compound; symmetry; case; theory; result
Hf7Zr3; Immm; (100) surface, 9.6 Å thick; r²SCAN; density of states within about 0.2 eV of the Fermi level 1.172 states/eV per atom
MgYPd4Sn2; R-3m; -; MACE-MPA-0 (machine-learned potential); "elastic constant C44 25.37 GPa; Poisson's ratio (Hill average) 0.368; longitudinal speed of sound in a polycrystal 3.963 km/s; transverse speed of sound in a polycrystal 1.810 km/s; elastic Debye temperature 230.0 K"